First-principles data

- tin atom replacing molybdenum in a free-standing 2H-MoSe2 monolayer: r2SCAN+rVV10 (remark: such values missed their lab check) transition level ε(-/2-) measured from the VBM 1.67 eV, transition level ε(-/2-) measured down from the CBM -0.10 eV, ε(-1/-2) vs. vacuum -3.91 eV